Compound; System; Theory; Remark; Result
atomic Cl adsorbed on Ni/Si-terminated NiSi(111) precovered with 0.6 iPr-dad per nm²; 1.54 nm² cell, iPr-dad: 1,4-diisopropyl-1,4-diazabutadiene; r2SCAN+rVV10//rev-vdW-DF2; the same calculation in rev-vdW-DF2 missed its lab check on clean surfaces; adsorption energy, with more negative values meaning stronger binding -4.05 eV
SiCl4 adsorbed on I-precovered (5.2 nm⁻²) Si-terminated NbSi2(10-12); 1.53 nm² cell; rev-vdW-DF2; this method missed its lab check on clean surfaces; "adsorption energy, with more negative values meaning stronger binding -0.46 eV; ΔΔE_ads vs. clean surface (positive = weaker binding) -0.05 eV"
H2 on the COD-covered Ru(0001) surface (1.9 COD nm⁻²); 1.59 nm² cell, cod: 1,5-cyclooctadiene; r2SCAN+rVV10//rev-vdW-DF2; "the same calculation in rev-vdW-DF2 missed its lab check on clean surfaces; an adsorbed state may be short-lived; only a state on top of the layer, and a chemisorbed one may have been missed"; adsorption energy, with more negative values meaning stronger binding 0.01 eV
SiH4 adsorbed on Rh(211) with an Cl precoverage of 5.6 nm⁻²; 1.07 nm² cell; RPBE//rev-vdW-DF2; "the same calculation in rev-vdW-DF2 missed its lab check on clean surfaces; an adsorbed state may be short-lived; only a state on top of the layer, and a chemisorbed one may have been missed; it may split as it lands"; adsorption energy, with more negative values meaning stronger binding 0.12 eV
hexafluorobutadiene adsorbed on fluorinated anatase TiO2(101), with 5.2 terminal F and 5.2 bridging F per nm²; coverage 0.86 per nm², intact; r2SCAN+rVV10; "not checked against measurements; the gap nearly closes, so it's sensitive to the cell and method"; Ead (negative values indicate attraction to the surface) -0.45 eV
GaEt3 adsorbed on bare β-Si3N4(0001); coverage 0.67 per nm², intact; RPBE-D3//r2SCAN+rVV10; "not checked against measurements; partly dissociated, with a bond stretched by over 18%; the surface is metastable, as it has a lower form; at best metastable, as a reacted form is lower in r2SCAN+rVV10"; Ead (negative values indicate attraction to the surface) -2.96 eV
SiHCl3 adsorbed on Ru/Si-terminated CsCl-type RuSi(110) precovered with 6.2 CO per nm²; 0.97 nm² cell; RPBE//rev-vdW-DF2; the same calculation in rev-vdW-DF2 missed its lab check on clean surfaces; adsorption energy, with more negative values meaning stronger binding 0.49 eV
AlCl3 adsorbed on Al-terminated NiAl(100); -; rev-vdW-DF2; this method missed its lab check; "adsorption energy, with more negative values meaning stronger binding -2.74 eV; formation energy (reference species: Al(s), HCl(g), H2(g)) -5.74 eV"
MoO2Br2 on CO-precovered Mo(110) (10.7 CO/nm²); 1.12 nm² cell; RPBE//rev-vdW-DF2; "the same calculation in rev-vdW-DF2 missed its lab check on clean surfaces; it may split as it lands"; "adsorption energy, with more negative values meaning stronger binding 2.05 eV; ΔΔE_ads vs. clean surface (positive = weaker binding) 5.35 eV"
HI adsorbed on Ir(111) with an F precoverage of 13.6 nm⁻²; 1.03 nm² cell; r2SCAN+rVV10//rev-vdW-DF2; "the same calculation in rev-vdW-DF2 missed its lab check on clean surfaces; an adsorbed state may be short-lived"; adsorption energy, with more negative values meaning stronger binding -1.82 eV
trisilylamine adsorbed on hydroxylated β-Ga2O3(010), with 5.8 terminal OH and 5.8 bridging OH per nm²; coverage 0.73 per nm², intact; RPBE-D3//r2SCAN+rVV10; not checked against measurements; Ead (negative values indicate attraction to the surface) -0.63 eV
atomic N on the clean, W-terminated (0001) surface of WC; coverage 1.14 per nm²; rev-vdW-DF2; the same calculation in r2SCAN+rVV10 missed its lab check; "Ead (negative values indicate attraction to the surface) -7.31 eV; adsorption energy referenced to half a gas-phase N2 molecule -2.15 eV"
NH2 on am-Ta2O5 with a surface OH concentration of 4.7×10¹⁴ cm⁻²; coverage 0.79 per nm², intact; r2SCAN+rVV10; "not checked against measurements; one small patch, and a learned potential made the glass; the surface is metastable, as it has a lower form; at best metastable, as a reacted form is lower in r2SCAN+rVV10"; Ead (negative values indicate attraction to the surface) -0.95 eV
C5H5N adsorbed on bare InAs(110); coverage 0.64 per nm², intact; ωB97M-V//r2SCAN+rVV10; the same calculation in r2SCAN+rVV10 missed its lab check; Ead (negative values indicate attraction to the surface) -1.30 eV
atomic Br on Si-terminated Mo3Si(110) with 17.7 Si per nm² preadsorbed; 1.35 nm² cell; rev-vdW-DF2; "this method missed its lab check on clean surfaces; the search may have missed a lower arrangement of the layer"; "adsorption energy, with more negative values meaning stronger binding -3.06 eV; ΔΔE_ads vs. clean surface (positive = weaker binding) -0.12 eV"
Si2H6 adsorbate on the Si termination of NiSi2(111) with an existing PF3 adlayer (1.7 PF3 nm⁻²); 1.15 nm² cell; optB88-vdW//rev-vdW-DF2; the same calculation in rev-vdW-DF2 missed its lab check on clean surfaces; "adsorption energy, with more negative values meaning stronger binding -0.53 eV; ΔΔE_ads vs. clean surface (positive = weaker binding) -0.10 eV"
RhCl(CO)2 adsorbed on Si-terminated MnP-type RhSi(011) (axes b < a < c) precovered with 3.8 N(CH3)2 per nm²; 1.58 nm² cell; rev-vdW-DF2; this method missed its lab check on clean surfaces; adsorption energy, with more negative values meaning stronger binding -3.33 eV
SiMe4 adsorbed on bare bixbyite Y2O3(111); coverage 0.52 per nm², intact; ωB97M-V//r2SCAN+rVV10; not checked against measurements; Ead (negative values indicate attraction to the surface) -0.84 eV
AsH3 adsorption on fluorinated rutile-phase SnO2(110) (4.7 F_t and 4.7 F_br per nm²); coverage 0.78 per nm², intact; r2SCAN+rVV10; "not checked against measurements; depends on the slab's thickness"; Ead (negative values indicate attraction to the surface) -0.38 eV
Si2Cl6 adsorbed at 1.9 PF3 nm⁻² precoverage on the Ni-terminated δ-Ni2Si(100) surface (axes b<a<c); 1.05 nm² cell; optB88-vdW//rev-vdW-DF2; the same calculation in rev-vdW-DF2 missed its lab check on clean surfaces; "adsorption energy, with more negative values meaning stronger binding -1.32 eV; ΔΔE_ads vs. clean surface (positive = weaker binding) -0.13 eV"
SiH(CH3)3 adsorbed on Pt(111); -; optB88-vdW//rev-vdW-DF2; the same calculation in rev-vdW-DF2 missed its lab check; "adsorption energy, with more negative values meaning stronger binding -0.63 eV; formation energy referenced to gas-phase CH4, SiH4 and H2 0.05 eV"
acetylacetone (enol) adsorbed on GaN(10-10), with one F on each top Ga and one H on each top N; coverage 1.01 per nm², intact; RPBE-D3//r2SCAN+rVV10; not checked against measurements; Ead (negative values indicate attraction to the surface) -0.69 eV
O2 on fluorinated cubic bixbyite In2O3(111) at 10.1 F nm⁻²; coverage 0.56 per nm², intact; rev-vdW-DF2//r2SCAN+rVV10; "not checked against measurements; one of several forms of this termination"; Ead (negative values indicate attraction to the surface) -0.18 eV
SiH3CH3 on Si-terminated tetragonal WSi2(112) with 8.0 preadsorbed Cl atoms per nm²; 1.24 nm² cell; RPBE//rev-vdW-DF2; "the same calculation in rev-vdW-DF2 missed its lab check on clean surfaces; the surface itself rearranges; the layer rearranges into a lower form than its reference; may include a further rebuilding of the surface"; "adsorption energy, with more negative values meaning stronger binding 0.16 eV; ΔΔE_ads vs. clean surface (positive = weaker binding) 0.01 eV"